Calculated properties

Cl migration by the interstitial mechanism in RuTi (Pm-3m) was studied in r²SCAN (remark: not checked against measurements), where its E_m (3D diffusion, without ZPE) equals 1.28 eV and its 3D migration energy barrier E_m with zero-point correction equals 1.26 eV.
Within r²SCAN, carbon interstitial migration in Zr (P63/mmc, no. 194) (remark: this method missed its lab check on diffusivities) is found to have an E_m (3D diffusion, without ZPE) of 2.40 eV and a 3D migration energy barrier E_m with zero-point correction of 2.37 eV.
Within PBEsol on rescaled r2SCAN geometries, sulfur interstitial migration in C1 Ta1 (Fm-3m, no. 225) (in its equilibrium configuration S kicks out a host C atom and occupies its site) (remark: not checked against measurements; the small cell strains the interstitial, raising its energy; the small cell strains the saddle, raising its energy) is found to have an E_m (3D diffusion, without ZPE) of 2.74 eV and a ZPE-corrected 3D migration barrier (ZPE from r2SCAN) of 2.74 eV.
Sulfur interstitial migration in Mo1 Si2 (I4/mmm, no. 139) was studied in RPBE on rescaled r2SCAN geometries (remark: not checked against measurements), where its E_m (3D diffusion, without ZPE) equals 1.17 eV and its ZPE-corrected 3D migration barrier (ZPE from r2SCAN) equals 1.13 eV.
Within RPBE on rescaled r2SCAN geometries, sulfur interstitial migration in Al1 Rh1 (Pm-3m, no. 221) (remark: not checked against measurements; the small cell strains the interstitial, raising its energy; the small cell strains the saddle, raising its energy) is found to have an E_m (3D diffusion, without ZPE) of 0.55 eV and a ZPE-corrected 3D migration barrier (ZPE from r2SCAN) of 0.54 eV.
Within PBEsol on rescaled r2SCAN geometries, boron interstitial migration in Si3 Ti5 (P63/mcm, no. 193) (remark: not checked against measurements) is found to have an E_m (3D diffusion, without ZPE) of 3.30 eV and a ZPE-corrected 3D migration barrier (ZPE from r2SCAN) of 3.27 eV.
Within r2SCAN+rVV10 on rescaled r2SCAN geometries, P migration by the interstitial mechanism in Al (Fm-3m) (remark: not checked against measurements; the barrier differs much at the rougher settings that chose the path) is found to have an E_m (3D diffusion, without ZPE) of 0.23 eV and a ZPE-corrected 3D migration barrier (ZPE from r2SCAN) of 0.22 eV.
Within r²SCAN, boron interstitial migration in Nb (Im-3m, no. 229) (remark: this method missed its lab check on diffusivities) is found to have an E_m (3D diffusion, without ZPE) of 0.86 eV and a 3D migration energy barrier E_m with zero-point correction of 0.83 eV.
Within PBEsol on rescaled RPBE geometries, sulfur interstitial migration in Ni (Fm-3m, no. 225) (ferromagnetic phase) (remark: not checked against measurements) is found to have an E_m (3D diffusion, without ZPE) of 1.17 eV and a migration energy E_m for three-dimensional diffusion including RPBE ZPE of 1.14 eV.
Within r2SCAN+rVV10 on rescaled r2SCAN geometries, boron interstitial migration in W (Pm-3n, no. 223) (remark: the same calculation in r2SCAN missed its lab check on diffusivities) is found to have an E_m (3D diffusion, without ZPE) of 0.68 eV and a ZPE-corrected 3D migration barrier (ZPE from r2SCAN) of 0.65 eV.
Within PBEsol on rescaled r2SCAN geometries, bromine interstitial migration in Al2 Pt1 (Fm-3m, no. 225) (in its equilibrium configuration Br kicks out a host Pt atom and occupies its site) (remark: not checked against measurements; the lowest interstitial has a host atom off its site, which may take a high barrier to reach; in the undisturbed crystal it would dissolve less, bind to vacancies much more strongly and perhaps move faster; reaching this path from the most stable site may cost more) is found to have an E_m (3D diffusion, without ZPE) of 2.54 eV and a ZPE-corrected 3D migration barrier (ZPE from r2SCAN) of 2.53 eV.
F migration by the interstitial mechanism in Os (P63/mmc) was studied in PBEsol on rescaled r2SCAN geometries (remark: not checked against measurements; reaching this path from the most stable site may cost more), where its E_m (3D diffusion, without ZPE) equals 1.28 eV and its ZPE-corrected 3D migration barrier (ZPE from r2SCAN) equals 1.25 eV.
Within r2SCAN+rVV10 on rescaled r2SCAN geometries, C migration by the interstitial mechanism in TiB2 (P6/mmm) (remark: not checked against measurements; one hop wasn't confirmed by a DFT saddle, so a barrier may be higher; reaching this path from the most stable site may cost more) is found to have an E_m (3D diffusion, without ZPE) of 0.69 eV and a ZPE-corrected 3D migration barrier (ZPE from r2SCAN) of 0.63 eV.
He migration by the interstitial mechanism in MoN (Pnma) was studied in PBEsol on rescaled r2SCAN geometries (remark: not checked against measurements), where its E_m (3D diffusion, without ZPE) equals 1.61 eV and its ZPE-corrected 3D migration barrier (ZPE from r2SCAN) equals 1.58 eV.
P migration by the interstitial mechanism in TiAlN2 (I41/amd) (at rest P takes a site of N and pushes that atom out) was studied in r2SCAN+rVV10 on rescaled r2SCAN geometries (remark: not checked against measurements; the small cell strains the interstitial, raising its energy; the small cell strains the saddle, raising its energy), where its E_m (3D diffusion, without ZPE) equals 2.35 eV and its ZPE-corrected 3D migration barrier (ZPE from r2SCAN) equals 2.34 eV.
Within PBEsol on rescaled r2SCAN geometries, sulfur interstitial migration in C1 W1 (P-6m2, no. 187) (in its equilibrium configuration S kicks out a host C atom and occupies its site) (remark: not checked against measurements; the small cell strains the saddle, raising its energy; a lower path may have been missed) is found to have an E_m (3D diffusion, without ZPE) of 5.02 eV and a ZPE-corrected 3D migration barrier (ZPE from r2SCAN) of 5.02 eV.